First-principles data

monoclinic Y4CoAg (100) surface (space group C2/c, monoclinic), d_slab = 8.1 Å by GGA-PBEsol (remark: doubtful: the cells may differ in a second way, such as a distortion that only some of them made, so their differences needn't come from the stated change) → E_vac − EF 3.20 eV
Cu5Si2S7 (space group P1), Ag substituting for Cu (site 3 of 3), 1 in 10 by GGA-PBEsol → near-Fermi-level density of states (DOS, window half-width ≈ 0.4 eV) 0.412 states/eV per atom
monoclinic Sb4SSe3Te2 (space group Cm, monoclinic), neutral Se monovacancy (site 3 of 3), supercell size: 30 atoms by HSE06+D3 → mean outward NN displacement Δr around the defect -0.134 angstrom, max. displacement of host atoms 0.504 angstrom
monoclinic Hf2Zr2C (space group C2/m, monoclinic) by GGA-PBEsol → bulk elastic modulus 122 GPa
Ni3Si (space group Pm-3m) by r²SCAN → VRH Poisson's ratio 0.287, longitudinal wave speed cL in a polycrystal 6.958 km/s, transverse acoustic velocity vT in polycrystalline form 3.805 km/s, elastic Debye temperature θD 578.6 K
tetragonal Pb5SSe2Te2 (110) surface (space group I4mm, tetragonal), d_slab = 8.8 Å by LDA (remark: doubtful: it includes the strain energy of another functional's geometry) → surface energy 0.37 J m-2
hexagonal Mo2SSe2Te (space group P-6m2, hexagonal), S-site P, 25% P substitution by r2SCAN+D3(BJ) (remark: doubtful) → total spin moment per cell 0.168 μ_B, largest local magnetic moment (spin contribution) 0.040 μ_B
MgZn2S2Se (space group Imm2), (010) surface, 11.8 Å film by r²SCAN → ionisation energy 6.23 eV